PBEsol predicts that tetragonal AuCa4Zn (space group P4/mmm, tetragonal) has a formation energy of -0.35 eV/atom.
r²SCAN gives orthorhombic BiO7Y3 (space group Cmcm, orthorhombic) a hole mass (harmonic mean over directions) of 1.522 m_e.
r²SCAN gives BaO (space group P63mc) a lowest optical phonon at the zone centre (negative if imaginary) of 42.17 cm⁻¹, a mean electronic relative permittivity of 3.626, a long-wavelength refractive index (mean over directions) of 1.904 and a birefringence (extraordinary less ordinary index) of 0.029. In experiments on BaO (Fm-3m), the electronic permittivity is 4 (square of refractive index) and the refractive index is 1.98 (at 589.3 nm, 293 K).
PBEsol predicts that tetragonal Ag2BInO4 (space group I-4, tetragonal) has a density of states within about 0.2 eV of the Fermi level of 0.263 states/eV per atom.
N12 gives AuRhSe2 (space group R-3m) a volume of 21.7 Å³/atom.
r²SCAN gives trigonal Al2InP3 (space group P3m1, trigonal) (pressure: 1 GPa) a lattice constant a of 3.951 Å, a lattice constant c of 9.704 Å, a density of 3.312 g/cm³, a mean distance to the nearest neighbour of 2.382 Å, a shortest distance from P to its first shell of neighbours of 2.342 Å and a longest distance from P to its first shell of neighbours of 2.542 Å.
LDA gives ZrVRu2 (space group P4/mmm) a magnetic moment of 0.00 μB/atom.
optB88-vdW predicts that Nb3Co (space group Fm-3m) has a lowest optical phonon at the zone centre (negative if imaginary) of 169.4 cm⁻¹.